Calculated properties

| Formula | Symmetry | System | Theory | Remark | Transition level above valence band (+1/0) [eV] | Pressure coefficient of the transition level's height above the valence band (+1/0) [meV/GPa] | Pressure coefficient of the transition level's depth below the conduction band (+1/0) [meV/GPa] |
|---|---|---|---|---|---|---|---|
| 4H-SiC | P63mc | Fe on Si's site, in its lowest form at each charge | HSE06 | the spin is unsure; not checked against measurements | 0.54 | 7 | -5 |